According to DFT (PBE), neutral H_{i} in C15 YIr2 in #227 (24-atom host supercell, Y-rich regime) (remark: doubtful: it includes the strain energy of another functional's geometry) has an energy of formation of 0.31 eV.
At the DFT (PBE) level, neutral As_{P} in Al2AsP in #115 (32-atom host supercell, chemical potentials taken from the elemental phases) shows an energy of formation of 0.29 eV.
At the PET-MAD-S 1.6 (machine-learned potential) level, neutral As_{In} in wurtzite indium(III) arsenide (-3% biaxial (0001) strain, 36-atom supercell, In-rich conditions) shows an energy of formation of 2.49 eV.
According to DFT (PBE), neutral Al_{P} (next to 1 Al and 3 Ga) in GaAlP2 in #160 (28-atom host supercell, chemical potentials taken from the elemental phases) has an energy of formation of 3.45 eV.
According to MACE-MPA-0 (machine-learned potential), neutral V_{Se} in Hf2S3Se in #156 (24-atom host supercell, chemical potentials taken from the elemental phases) (remark: doubtful: it includes the strain energy of another functional's geometry) has an energy of formation of 2.07 eV.
At the PET-OMat-S (machine-learned potential) level, neutral V_{Ga} in Ta6GaPb in #200 (32-atom host supercell, chemical potentials taken from the elemental phases) shows an energy of formation of 4.06 eV.
At the DFT (PBE) level, a neutral Ta vacancy in Li2TaNbO6 in R3 (40-atom cell, from the pure elements) shows an energy of formation of 16.24 eV.
At the SevenNet-0+D3(BJ) (machine-learned potential) level, neutral Li_{i} in GeSiO4 in #4 (24-atom host supercell, chemical potentials taken from the elemental phases) shows an energy of formation of -1.39 eV.
At the r²SCAN+rVV10 level, a neutral Ni-on-S antisite (site 2 of 2) in NiPS3 in C2/m (30-atom cell, from the pure elements) shows an energy of formation of 1.99 eV.
At the rVV10 level, a neutral Li interstitial in HfNbS4 in P-3m1 (24-atom cell, from the pure elements) (remark: doubtful: it includes the strain energy of another functional's geometry) shows an energy of formation of -1.80 eV.
According to PET-OMat-S (machine-learned potential), neutral V_{Ga} (site 5 of 5) in InGa5PAs5 in #156 (36-atom host supercell, chemical potentials taken from the elemental phases) has an energy of formation of 1.79 eV.
At the DFT (PBEsol) level, neutral V_{Al} in Ru2GaAl in #123 (32-atom host supercell, chemical potentials taken from the elemental phases) shows an energy of formation of 4.44 eV.
According to DFT (PBEsol), a neutral Ge vacancy (next to 7 Co, 3 Ge and 3 Si) in Co2GeSi in P21 (32-atom cell, from the pure elements) has an energy of formation of 2.01 eV.
According to DFT (PBE), neutral Si_{i} in SnSiGe2 in #115 (32-atom host supercell, chemical potentials taken from the elemental phases) has an energy of formation of 2.92 eV.
At the DFT (PBE) level, neutral V_{Ni} in β′-TiNi2Al (32-atom host supercell, chemical potentials taken from the elemental phases) shows an energy of formation of 1.32 eV.
According to r2SCAN meta-GGA, neutral Sn_{i} in stannic oxide (SnO2) in #137 (24-atom host supercell, Sn-rich regime) has an energy of formation of 10.12 eV.
At the r2SCAN meta-GGA level, a neutral B interstitial in w-BN in P63mc (48-atom cell, N-rich) shows an energy of formation of 14.63 eV.
According to PET-MAD-S 1.6 (machine-learned potential), a neutral Mo-on-W antisite (site 1 of 2) in TaW2MoN4 in P3m1 (32-atom cell, from the pure elements) has an energy of formation of -0.29 eV.
According to DFT (PBE), neutral V_{W} in Ta7W in #229 (32-atom host supercell, Ta-rich regime) has an energy of formation of 3.34 eV.
According to PET-OMat-S (machine-learned potential), neutral V_{Si} (site 3 of 4) in Si6Ge5C in #8 (36-atom host supercell, chemical potentials taken from the elemental phases) has an energy of formation of 1.82 eV.
At the DFT (PBEsol) level, neutral V_{Ga} (8-fold site) in Ti5Ga4 in #193 (36-atom host supercell, Ga-rich regime) shows an energy of formation of 1.22 eV.
According to PET-OMat-S (machine-learned potential), neutral V_{B} in MgB2TiO6 in #148 (40-atom host supercell, chemical potentials taken from the elemental phases) has an energy of formation of 9.85 eV.
According to RPBE, neutral V_{S} in LuSH in #129 (24-atom host supercell, chemical potentials taken from the elemental phases) (remark: doubtful: it includes the strain energy of another functional's geometry) has an energy of formation of 3.29 eV.
According to DFT (PBEsol), a neutral Nb vacancy (next to 2 C and 4 N) in Nb4CN3 in Fmm2 (24-atom cell, from the pure elements) has an energy of formation of 4.44 eV.
According to r2SCAN meta-GGA, neutral Fe_{Bi} in BiFeO2S in #99 (30-atom host supercell, chemical potentials taken from the elemental phases) (remark: doubtful: it includes the strain energy of another functional's geometry) has an energy of formation of 0.82 eV.
According to MACE-MPA-0 (machine-learned potential), neutral V_{As} in AsSbSe3 in #62 (40-atom host supercell, chemical potentials taken from the elemental phases) (remark: doubtful: it includes the strain energy of another functional's geometry) has an energy of formation of 1.19 eV.
At the PET-OMAD-S+D3(BJ) (machine-learned potential) level, neutral S_{Se} in W2S3Se in #31 (24-atom host supercell, chemical potentials taken from the elemental phases) shows an energy of formation of -0.68 eV.
Experiment gives Ir (Fm-3m) a vacancy formation energy of 1.97 eV. At the PET-OMat-S (machine-learned potential) level, a neutral Ir vacancy in fcc Ir in Fm-3m (27-atom cell, from the pure elements) shows an energy of formation of 2.01 eV.
According to r²SCAN+rVV10, neutral V_{Si} in beta-silicon nitride in #176 (42-atom host supercell, N-rich regime) has an energy of formation of 9.14 eV.
At the MACE-MPA-0+D3(BJ) (machine-learned potential) level, neutral V_{Al} (site 2 of 2) in InGaAl2O6 in #146 (40-atom host supercell, chemical potentials taken from the elemental phases) shows an energy of formation of 12.05 eV.
According to DFT-LDA, a neutral Hf vacancy in Co2HfSi2 in I4/mmm (25-atom cell, from the pure elements) (remark: doubtful: it includes the strain energy of another functional's geometry) has an energy of formation of 4.40 eV.
According to DFT (PBE), a neutral Ge-on-Te antisite (site 3 of 4) in Sn4GeSeTe4 in Cm (30-atom cell, from the pure elements) (remark: doubtful: it includes the strain energy of another functional's geometry) has an energy of formation of 1.10 eV.